First-principles data

- CuMgO2 (P4/mmm, tetragonal): r2SCAN+U average volume per atom 10.0 A^3/atom
- KNa2Sc2TiSe6 (P-1): DFT (r2SCAN) bulk modulus B 47 GPa
- Bi2IrO6 (R3, rhombohedral): DFT (r2SCAN) (remark: with spin-orbit coupling) energy above the convex hull of competing phases 82 meV/atom
- Sr7Sn(BO3)6 (R-3, rhombohedral): DFT (r2SCAN) formation energy -2.95 eV atom⁻¹
- SrNiO(BO3) (Pnma, orthorhombic): r2SCAN+U average volume per atom 11.3 A^3/atom
- MnInAl2 (P4/nmm, tetragonal): DFT (r2SCAN) theoretical density 5.31 g/cc, energy above the convex hull of competing phases 22 meV/atom, atomisation energy per atom 3.38 eV atom⁻¹, N(EF) 0.38 per eV per atom
- Sr2PtI2 (P-3m1, trigonal): r2SCAN+rVV10 theoretical density 5.55 g/cc, energy above the convex hull of competing phases 143 meV/atom, atomisation energy per atom 3.94 eV atom⁻¹
- ZnNiFeGaO5 (P3m1): r2SCAN+U E(lowest collinear) − E(spin spiral) 0.0 meV per magnetic atom, departure from collinearity between the closest mutually rotated neighbouring moments in the spiral 0.00 degrees, spin-spiral rotation angle per unit length 0 ° per nm
- Cr2N (P-31m), (11-21) surface: DFT (r2SCAN) work function Φ 4.53 eV; vs experimental value: Cr2N (P-31m): work function 3.45 eV (film, 298 K, ion-plasma coating on steel, glow-discharge cleaned, contact potential difference)
- Mo3CrC3 (Pmm2): DFT (r2SCAN) calculated bandgap energy 0.00 eV
- Ti2FeNi (Fm-3m, cubic), no spin: DFT (r2SCAN) theoretical density 6.71 g/cc, atomisation energy per atom 4.91 eV atom⁻¹, N(EF) 1.05 per eV per atom
- Ti2MoMn (Fm-3m, cubic), no spin: DFT (r2SCAN) average volume per atom 14.4 A^3/atom